Q: What does HSE06 give for triclinic C10H5BrO3 (P-1)?
A: The calculated E_gap is 3.51 eV.

Q: What does HSE06 give for orthorhombic H3O5LiS (Pna21)?
A: The calculated E_gap is 7.69 eV.

Q: What does HSE06 give for monoclinic AlCsP2TeS6 (C2)?
A: The calculated E_gap is 2.88 eV.

Q: What does HSE06 give for monoclinic CoK2Cl4 (P21/m)?
A: The calculated E_gap is 4.71 eV.

Task: estimate the HSE06 result for Eu3Ga2P4 (C2/c).
Answer: calculated E_gap 0.81 eV

Q: What does HSE06 give for rhombohedral CoO (R-3m)?
A: The calculated E_gap is 3.48 eV.

Task: estimate the r2SCAN+rVV10 result for CsTlIn2I8 (R-3).
Answer: calculated E_gap 2.65 eV

Q: What does r²SCAN give for monoclinic Ag3SCl (P21)?
A: The calculated E_gap is 0.72 eV.

Q: What does HSE06 give for C13H13ClCuN2O2 (P-1)?
A: The calculated E_gap is 2.35 eV.

Task: estimate the HSE06 result for tetragonal Cr4CdCuO8 (I-4m2).
Answer: calculated E_gap 2.21 eV

Q: What does r²SCAN give for tetragonal AmClF (P4/nmm)?
A: The calculated E_gap is 1.26 eV.

Task: estimate the r2SCAN+rVV10 result for Li2Tl2NpTe4 (C2/m).
Answer: calculated E_gap 0.83 eV

Q: What does HSE06 give for triclinic C3H10Cl2N2O4 (P-1)?
A: The calculated E_gap is 7.55 eV.

Task: estimate the HSE06 result for Hg3SnTe2F6 (P-3m1).
Answer: calculated E_gap 3.34 eV

Task: estimate the HSE06 result for triclinic ScPSe2S2 (P-1).
Answer: calculated E_gap 2.23 eV

Q: What does r²SCAN give for monoclinic Pt2BaS4 (P21/m)?
A: The calculated E_gap is 1.42 eV.